First-principles data

Q: What does r²SCAN+rVV10 with HSE06 band edges give for P on Se's site in As2Se3 (space group C2/m) (on the 4i site with 3 As neighbours at a mean 2.64 Å) (remark: this method missed its lab check)?
A: The highest stable charge is 1 e and the lowest stable charge is -1 e.

Task: estimate the a mean-field microkinetic model on r²SCAN+rVV10//rev-vdW-DF2 (worse than guessing on published processes) result for Ir growth on Ir(111) by thermal ALD, half-cycle A: IrCl(CO)3, half-cycle B: CH3OH (doses: 10 Pa for 2 s then 100 Pa for 10 s, with 5 s purges) (remark: this model missed its lab check; the model has no sink for the precursor's carbon, so any that stays limits growth; no growth of Ir; that may be false, as this functional puts deposition too far uphill).
Answer: net Ir growth per cycle (200 °C) 0.014 atoms/nm²